Formula	Space group	System	Theory	Remark	Binding energy of the complex (positive if association is favoured) [eV]
cubic Mo (molybdenum)	Im-3m	C_i-F_Mo defect pair (F off-center), 108-site cell, pair separation 2.32 Å, no common host neighbours, C with 5 and F with 3 Mo neighbours	PBEsol on rescaled r2SCAN geometries	not checked against measurements; may include binding to the vacancy beside F; the interaction reaches far, so further shells and periodic images may matter	0.791